[binary-encounter-Bethe (BEB) theory on G0W0 levels//ωB97X-D3(BJ)] gaseous Bi(OtBu), name: (tert-butoxo)bismuth (remark: this method missed its lab check): peak total electron-impact ionization cross section = 18.7 Å²
[r2SCAN meta-GGA] a-In-Ga-O (cation ratio In:Ga = 1:1), Ga atom (bonded to 5 O; 3.44 Å from the defect) at an O vacancy holding one H (charge -1; as H on metal; the missing O was bonded to 3 In and 1 Ga; nearest metals Ga at 1.9 Å, In at 2.4 Å, In at 2.6 Å, In at 2.7 Å and In at 3.1 Å) (remark: not checked against measurements; a learned potential made the glass; it may ionize in a larger cell; metals trap two of the electrons, and in HSE06 such forms are almost never as stable as charge +1; includes a lasting rearrangement of the glass; without the cell's charged background, about 0.2 eV higher per unit of positive charge; with the core hole its sign may differ): initial-state Ga 1s binding-energy shift (relative to its element's mean in the defect-free film) = 0.12 eV, initial-state Ga 1s binding-energy shift (relative to the same atom without the defect) = 0.16 eV
[PW6B95-D3(BJ)//ωB97X-D3(BJ)] homogeneous gas-phase protolytic reaction between Hf(OH)I3 and H2O producing Hf(OH)2I2 and HI (remark: the same calculation in ωB97M-V missed its lab check on transition metals' reaction enthalpies): reaction enthalpy at 298 K = 7.0 kJ/mol
[r2SCAN meta-GGA] an O vacancy near the interface of HfO2/SiO2 on Si(110), 0.3 Å into the amorphous SiO2 from interface 2, the first interface of SiO2 with HfO2, at a site bonded to 1 Hf + 1 Si (remark: one site in one model; includes a wider rearrangement of the stack; not converged with the cell's size; the same calculation in HSE06 missed its lab check): effective correlation energy U (charge +1) = -1.61 eV
[HSE06 ΔSCF on r2SCAN geometries] amorphous In-Zn oxide (In:Zn = 1:2), O atom (of those within 4 Å) whose 1s level changes most at an O vacancy holding one H (charge -1; with two electrons trapped on metals) (remark: not checked against measurements; a learned potential made the glass; most sites may ionize in a larger cell; some sites include a lasting rearrangement of the glass; most sites are probably less stable than at charge +1): scatter (1σ) of the core-level O 1s binding-energy shift (over 24 sites) = 0.48 eV
[DD-PBE0] single H substituting for one O in amorphous In–Mg oxide of composition In:Mg = 5:1 (remark: a learned potential made the glass; not checked against measurements; only 6 of 12 sites gave a value; leaves out levels buried in the valence band; some of its traps are shallow in r2SCAN, and may ionise in a larger cell): standard deviation over sites of the filled Kohn-Sham defect level (charge -1) = 0.40 eV
[DD-PBE0 on HSE06 geometries] hexagonal La2O3 [P-3m1], complex of a N atom occupying an O lattice site and a La vacancy (N(O)–V(La)), charge -3, spin 1/2, on the O site with 6 La at a mean 2.73 Å, about C1 symmetry, nucleus: La with 6 O at 2.37 to 2.78 Å and 1 N at 2.42 Å, 2.42 Å from the atom with the most spin: net spin on the atom (in its Voronoi cell) = 0.059 electrons
[LAK on r2SCAN+rVV10 geometries] hexagonal 2H-MoSe2 (P63/mmc) with Se sites 2.08% occupied by S (6.7×10²⁰ dopants/cm³), bulk layered crystal, periodic array of neutral dopants, at the undoped r2SCAN+rVV10 lattice, no spin-orbit coupling (remark: not checked against measurements): number of free carriers per dopant in the host's bands = 0.00
[r2SCAN on HSE06 geometries] diamond-cubic Ge [Fd-3m], substitutional Y atom (Y(Ge)), at the measured lattice, charge 0, spin 1/2, about C3v symmetry, nucleus: Ge with 3 Ge at 2.41 to 2.61 Å and 1 Y at 2.69 Å, 3.51 Å from the atom with the most spin, mean of 3 alike (remark: this charge is never the stable one; probably depends on the cell's size; sensitive to the k-mesh; the isotropic part lacks core polarization): isotropic ⁷³Ge hyperfine coupling a = -21.3 MHz, axial ⁷³Ge hyperfine coupling b (A∥ = a + 2b) = -2.85 MHz
[HSE06 hybrid DFT] wurtzite GaN, complex of a F atom occupying a N lattice site and a Mn atom occupying a Ga lattice site (F(N)–Mn(Ga)), net spin 4 μB at charge +2 and 5 μB at charge +1 (remark: such values missed their lab check): relaxation energy (charge +2, from the geometry of charge +1) = 0.69 eV, Huang Rhys factor (charge +2, from the geometry of charge +1) = 15, effective phonon energy (charge +2, along the +2/+1 configuration coordinate) = 42 meV, relaxation energy (charge +1, from the geometry of charge +2) = 0.80 eV, Huang Rhys factor (charge +1, from the geometry of charge +2) = 17, effective phonon energy (charge +1, along the +2/+1 configuration coordinate) = 42 meV
[TASK] oxygen vacancy near the interface of (0001)-oriented GaN with HfO2, 2.1 Å into the amorphous HfO2 from interface 2, the N face, (000-1), of GaN against HfO2, at a site bonded to 3 Hf (remark: one site in one model; shallow levels aren't counted; a lower structure may be missing): stable charge with the Fermi level at the VBM of GaN = 2 e, stable charge with the Fermi level at the CBM of GaN = 0.00 e
[HSE06 hybrid DFT] rutile GeO2 [P42/mnm], Ir on Ge's site, charge +1, spin 1, about D2h symmetry, nucleus: O with 3 Ge at 1.88 to 1.90 Å, 3.92 Å from the atom with the most spin, mean of 8 alike: principal ¹⁷O hyperfine value (smallest in size) = -0.26 MHz, principal ¹⁷O hyperfine value (middle in size) = -0.32 MHz, principal ¹⁷O hyperfine value (largest in size) = -2.09 MHz, core-polarization part of the isotropic ¹⁷O hyperfine coupling = 0.37 MHz
[BEEF-vdW on rev-vdW-DF2 geometries] bare (101) surface of anatase TiO2, ordered monolayer of the thiol C6HF5S (R-SH → RS* + H*, R = pentafluorophenyl, H* on a surface anion) (remark: this kind of calculation missed its lab check): packing density with the lowest energy per molecule (out of 2.07, 2.58 and 3.45) = 2.58 molecules/nm²
[r2SCAN meta-GGA] BAs [F-43m], in shear on (001) along [100], other stresses relaxed: volume change (at 1.4% shear strain) = 0.0 %, volume change (at 3.5% shear strain) = 0.1 %, volume change (at 7% shear strain) = 0.3 %, volume change (at 10.5% shear strain) = 0.6 %, volume change (at 14% shear strain) = 1.2 %, volume change (at 17.5% shear strain) = 1.6 %
[HSE06 hybrid DFT] zinc blende CdTe, Hf atom occupying a Cd lattice site (Hf(Cd)) (remark: spin-orbit coupling matters here, and is left out; less sure for a partly filled d or f shell): transition level above valence band (+2/+1) = 1.18 eV, transition level below conduction band (+2/+1) = 0.40 eV
[r2SCAN on r2SCAN+rVV10 geometries] ZnO(0001) (wurtzite, hydroxylated, 5.6 bridging OH/nm²), surface O atom (bonded to 2 H and Zn; donating an H bond to Cl, donating 2 H bonds to O; 0.6 Å above the adsorbate-free surface's top heavy atom) beside reacted Cl2 (split into Cl (on Zn) and Cl (on O and Zn)), coverage 0.92 per nm² (remark: the slab has an unscreened polarization field; other products may be lower): Bader charge of O (ground state) = -1.34 e, Bader charge of O (with the core hole, counting its charge) = -0.85 e
[harmonic transition-state theory on optB88-vdW//rev-vdW-DF2] reaction Al(N(CH3)2)(acac)* → Al(N(CH3)2)* + acac* on Al-terminated Ni2Al3(10-11), acac: acetylacetonate (remark: the same calculation in rev-vdW-DF2 missed its lab check on barriers): log10 of the forward rate constant in s⁻¹ (200 °C) = 1.8, log10 of the forward rate constant in s⁻¹ (300 °C) = 3.9, log10 of the forward rate constant in s⁻¹ (400 °C) = 5.4, log10 of the backward rate constant in s⁻¹ (300 °C, per site at unit coverages) = 4.9
[r2SCAN ΔSCF on r2SCAN+rVV10 geometries] adsorbate-free (111) surface of CoSi2 with Si/Co/Si as its top three atomic layers, Cl atom (in Cl3Ta; bonded to Ta) of reacted TaCl5 (split into Cl3Ta (on Co and Si), Cl (on Si) and Cl (on Co and Si)), coverage 0.91 per nm² (remark: not checked against measurements; other products may be lower): core-level Cl 2p3/2 binding-energy shift (relative to Cl bonded to Ta in gaseous TaCl5, a mean over 5 such atoms, after adding the adsorbate-free surface's work function) = -2.69 eV, initial-state part of the Cl 2p3/2 shift (relative to Cl bonded to Ta in gaseous TaCl5, a mean over 5 such atoms, after adding the adsorbate-free surface's work function) = -0.64 eV, final-state (screening) part of the Cl 2p3/2 shift (relative to Cl bonded to Ta in gaseous TaCl5, a mean over 5 such atoms, after adding the adsorbate-free surface's work function) = -2.05 eV
[DD-r2SCAN] monoclinic ZrO2, complex of a Mg atom occupying a Zr lattice site and a Ta atom occupying a Zr lattice site (Mg(Zr)–Ta(Zr)), in its lowest form at each charge (remark: the supercell may bias an open shell's anisotropy; not checked against measurements): slope of the formation energy with tensile biaxial strain in the (001) plane (charge -2, Fermi level at the valence band top) = 5 meV/%, slope of the formation energy with tensile strain under uniaxial stress along [100] (charge -2, Fermi level at the valence band top) = -79 meV/%
[r2SCAN meta-GGA] amorphous In-Ga oxide (In:Ga = 1:2), O atom (bonded to 1 In and 2 Ga; 1.59 Å from the defect) at interstitial H (charge -1; as a hydroxyl; nearest metals Ga at 2.5 Å, Ga at 2.5 Å, Ga at 2.5 Å, Ga at 2.6 Å and In at 2.8 Å) (remark: such values missed their lab check; a learned potential made the glass; metals trap two of the electrons, and in HSE06 such forms are almost never as stable as charge +1; includes a lasting rearrangement of the glass): quadrupole coupling C_Q of ¹⁷O = -4.23 MHz, field-gradient asymmetry η = 0.89
[HSE06 ΔSCF on r2SCAN geometries] w-AlN, complex of a Li atom occupying an Al lattice site and a Sc atom occupying an Al lattice site (Li(Al)–Sc(Al)), charge -2, atom: Li with 4 N at 2.00 to 2.06 Å, part of the defect (remark: such values missed their lab check, which had only other elements): core-level Li 1s binding-energy shift (relative to Li on Al's site at charge -2) = 0.06 eV
[DD-PBE0 on HSE06 geometries] hafnium oxide (HfO2) [Pca21], complex of an Al atom occupying a Hf lattice site and a Ta atom occupying a Hf lattice site (Al(Hf)–Ta(Hf)), charge -1, spin 1/2, about C1 symmetry, nucleus: Ta with 7 O at 1.97 to 2.33 Å, part of the defect and with the most spin (remark: transition-metal guests' couplings missed their lab check; much of the isotropic part may be the PAW potential's error; the PAW potential made test molecules' isotropic parts too large; the electron may be partly the host's own; the orbital term is left out, and may be large; the isotropic part lacks core polarization): isotropic ¹⁸¹Ta hyperfine coupling a = -561 MHz
[rev-vdW-DF2] N(CH3)2 adsorbed on Mo/Si-terminated tetragonal MoSi2(110): shortest bond from adsorbate N to surface Mo = 2.02 Å, longest C-H bond length within the adsorbate = 1.11 Å, C-N bond length within the adsorbate = 1.45 Å
[r2SCAN+rVV10] monoclinic P21/c ZrO2 co-doped with Ga (9.38%) and V (9.38%) on the cation sublattice, stress-free, one quasi-random Zr26Ga3V3O64 cell: effective coordination number of O = 2.9, mean bond length of O = 2.055 Å